First-principles data

r2SCAN meta-GGA gives Ta substituting for Ti in TiPt2Cu in I4/mmm (20% Ta) a density of states within about 0.4 eV of the Fermi level of 0.374 states/eV per atom.
rVV10 predicts that trigonal Ti3InS6 in P-3m1 has a density of states within about 0.4 eV of the Fermi level of 0.432 states/eV per atom.
HSE06 hybrid DFT predicts that Nb substituting for Sc in CaScTiPt2 in I-4m2 (1 in 5) has a density of states within about 0.4 eV of the Fermi level of 0.541 states/eV per atom.
rev-vdW-DF2 gives Ti2GaN in P63/mmc a density of states within about 0.4 eV of the Fermi level of 0.443 states/eV per atom.
r²SCAN+SOC predicts that As_Ge in trigonal GaGeSb in P-3m1 (sublattice concentration 1/8) has a density of states within about 0.4 eV of the Fermi level of 0.130 states/eV per atom.
r²SCAN+SOC predicts that Y_Nb in AlB2-type NbB2 in P6/mmm (x_Y = 4.17%) has a density of states within about 0.4 eV of the Fermi level of 0.313 states/eV per atom.
mBEEF gives V_N^{0} (site 1 of 3) in trigonal Hf5TiC3N3 in P3m1 (supercell of 36 atoms) a density of states within about 0.4 eV of the Fermi level of 0.254 states/eV per atom.
r²SCAN+rVV10 predicts that V_Cr^{0} in hexagonal Mo4Cr3 in P6/mmm (supercell of 28 atoms) has a density of states within about 0.4 eV of the Fermi level of 0.930 states/eV per atom.
GGA-PBEsol predicts that hexagonal BaSr2Ag6 in P6/mmm has a density of states within about 0.4 eV of the Fermi level of 0.399 states/eV per atom.
r²SCAN-L predicts that tetragonal Zr3V2Ag in P4/mmm has a density of states within about 0.4 eV of the Fermi level of 1.391 states/eV per atom.
rMS-RPBEl gives Sc_Pt in MnP-type PtSi (sublattice concentration 1/16) a density of states within about 0.4 eV of the Fermi level of 0.279 states/eV per atom.
r2SCAN meta-GGA gives a neutral V vacancy in V3Mn in Pm-3n (32-atom cell) a density of states within about 0.4 eV of the Fermi level of 1.025 states/eV per atom.